Simulation summary

Q: What does r2SCAN give for ZrAl5C6 (C2/m)?
A: The D_calc is 4.008 g/cm³, the average nearest-neighbor distance is 2.122 Å, the unit cell dimension a is 9.613 Å, the length of lattice vector b is 4.410 Å, the c-axis length is 6.142 Å and the cell angle beta (conventional cell) is 108.4 degrees.

Q: What does PBE give for Zr2Si3C5 (R3m)?
A: The mean atomic volume is 12.8 Å^3/atom.

Task: estimate the WC result for germanium carbide (P6_3/mmc, #194).
Answer: electronic DOS in a window of about ±0.2 eV centered on the Fermi energy 0.274 states/eV per atom, mean carrier speed at the Fermi energy 6.732 10⁵ m/s and total energy with respect to the Cm structure 521.2 meV/atom

Task: estimate the SevenNet-l3i5 (machine-learned potential) result for KNaMgF4 (I4mm, #107) (-2.4% biaxial strain in the (001) plane).
Answer: strain energy 5.739 meV/atom and mean in-plane stress σ_∥ (positive = tensile) -2.811 GPa

Q: What does PET-OMAD-S (machine-learned potential) give for a 2D slab of CuSnO2 (+0.75% biaxial strain in its plane)?
A: The min. optical phonon freq. at Γ (imag. as negative) is 153.6 cm^-1.

Task: estimate the PBEsol result for AgSn3 (Pm-3m, #221) (+4.5% shear strain between [001] and [110]) (remark: doubtful).
Answer: electronic DOS in a window of about ±0.2 eV centered on the Fermi energy 0.394 states/eV per atom

Q: What does SevenNet-l3i5 (machine-learned potential) give for Sc3AlO6 (R3, #146)?
A: The compression modulus is 178 GPa.

Task: estimate the HSE06 result for rhombohedral Al4C3 (R-3m) (+1.5% biaxial strain in the (0001) plane).
Answer: calculated electronic band gap 2.15 eV
In experiments on unstrained Al4C3 (R-3m), the band gap is 2.0 eV (approximate value).

Task: estimate the r2SCAN+rVV10 result for MgI2 (R-3m) (-1.5% biaxial strain in the (0001) plane).
Answer: strain energy 3.225 meV/atom and mean in-plane stress σ_∥ (positive = tensile) -0.996 GPa

Task: estimate the LDA result for AlBNP (P3m1) (on the lattice of AlBNAs).
Answer: calculated electronic band gap 0.00 eV

Task: estimate the HSE06@PBE result for Ga5As4Sb (Cm).
Answer: calculated min. direct gap 0.859 eV

Q: What does Stillinger-Weber (force field) give for ordered ZnSe0.5Te0.5 (R3m, #160) (+1.5% biaxial strain in the (0001) plane, other dimensions held)?
A: The strain energy is 6.441 meV/atom and the mean in-plane stress σ_∥ (positive = tensile) is 2.542 GPa.

Q: What does HSE06@PBE give for a 2D slab of thallium iodide (+2% biaxial strain in its plane)?
A: The calculated min. direct gap is 3.447 eV.

Task: estimate the r2SCAN result for tetragonal calcium titanate (I4/mcm, #140) (+1.2% biaxial strain in the (001) plane).
Answer: ε_zz (z normal to the (001) plane) -0.733 %

Task: estimate the PBE result for IrCoNiSi6 (I4mm, #107).
Answer: D_calc 6.345 g/cm³, average nearest-neighbor distance 2.353 Å, unit cell dimension a 3.864 Å, c-axis length 16.77 Å and average of the 8 shortest interatomic distances from the Ir site 2.465 Å

Q: What does PBEsol give for Ni2InBi (P4mm) (remark: doubtful: the cell is unstable against strain in DFT)?
A: The stiffness matrix element C11 is 116.4 GPa, the stiffness matrix element C12 is 98.93 GPa, the stiffness matrix element C13 is 86.28 GPa, the stiffness matrix element C33 is 168.7 GPa and the stiffness matrix element C44 is -41.24 GPa.